Calculated properties

With r²SCAN, we obtain for the (110) face of BaMg2Si2O7 in C2/c (half a layer of O termination above O) an E − E_VBM of occupied surface states of 1.15 eV, an onset of empty surface states below the bulk CB edge of 0.13 eV and an average surface stress (fxx + fyy)/2 (positive in tension) of 0.0 N/m.

With r2SCAN with HSE06 band edges, we obtain for Al on Be's site in Be2SeS in I-42d a number of unpaired electrons per defect of charge +1 of 0.00, a number of unpaired electrons per defect of charge 0 of 1 and a number of unpaired electrons per defect of charge -1 of 0.00.

Calculations on selenium-site bromine (BrSe) in K2GeSe3 in P-1 (site 2i at 0.37 0.81 0.92) with r2SCAN+rVV10 with HSE06 band edges yield an E(0/+) - E_VBM of 1.45 eV, an E_CBM - E(0/+) of 1.22 eV, an E(-/0) - E_VBM of 1.64 eV and an E_CBM - E(-/0) of 1.02 eV.

Calculations on the (100) face of CoSi3P3 in P21 (half a layer of Si termination above P) with r²SCAN yield a work function of 5.1 eV.

With r²SCAN, we obtain for β-AlF3 an enthalpy of formation of -3.9 eV atom⁻¹. Measurements on AlF3 (hexagonal, R-3c) find a formation enthalpy of -1510.4 kJ/mol (298 K).

Calculations on the (001) face of ZnIn2Se4 in I-4 (half a layer of In termination above 2 Se, from the bulk band edges) with r2SCAN+rVV10 yield a CBM depth below vacuum of 4.3 eV.

With r2SCAN with HSE06 band edges, we obtain for Fe on Zn's site in zinc-blende ZnSe in F-43m an emission bandwidth at 300 K for electron capture by a center of charge +1 of 0.26 eV.

Calculations on the (111) face of full-Heusler Ni2TiIn (half a layer of Ni termination above In) with r²SCAN yield a work function of 4.0 eV.

Calculations on the (01-1) surface of AgScCr2O8·2H2O in P-1 (ending in H over half a plane of Ag and OH, from the bulk band edges) with HSE06 yield a valence band maximum below the vacuum level of 7.0 eV.

Calculations on Li on Zn's site next to a vacancy of In in InGaZnO4 in P2/m (an ordered alloy) with PBE0 (remark: Li_Zn–v_In(-4) may not be converged; Li_Zn–v_In can rearrange into a lower defect) yield a binding energy (Li_Zn^- + V_In^3- -> (Li_Zn–V_In)^4-, energy cost of separating the pair) of -1.05 eV.

Calculations on interstitial H in Pb2ZrTiO6 in P4mm with HSE06 yield an E(0/+) - E_VBM of 2.96 eV, an E_CBM - E(0/+) of 0.51 eV, an E(-/0) - E_VBM of 3.47 eV and an E_CBM - E(-/0) of 0.00 eV.

With HSE06, we obtain for a randomly mixed alloy of WTeSe in P63/mmc a theoretical band gap Eg of 1.4 eV.

With r²SCAN, we obtain for AgMg2InS4 in I-42m an E_hull of 15 meV atom⁻¹, an atomization energy per atom of 3.67 eV atom⁻¹ and a theoretical density of 3.51 g cm⁻³.

Calculations on a rhodium vacancy (VRh) in Sr6YRh(BO3)6 in R-3 (in the growth that favours it most) with r2SCAN with HSE06 band edges (remark: further charges may be stable) yield a charge-state +1 formation energy (EF at the VB maximum) of 4.70 eV, a charge-state -1 formation energy (EF at the VB maximum) of 6.22 eV, a charge-state -2 formation energy (EF at the VB maximum) of 6.30 eV and a charge-state -3 formation energy (EF at the VB maximum) of 7.73 eV.

Calculations on the barium-niobium pair (BaHf–NbHf) in monoclinic HfO2 in P21/c with HSE06 (remark: the host may rearrange around Ba_Hf–Nb_Hf(+2); a lower state of Ba_Hf–Nb_Hf(+2) may be missing) yield a total spin moment for q = +2 of 1 Bohr magnetons.

Calculations on the (02-21) face of Te in R-3 (Te termination above Te) with r2SCAN+rVV10 yield an E_surf of 0.3 J/m².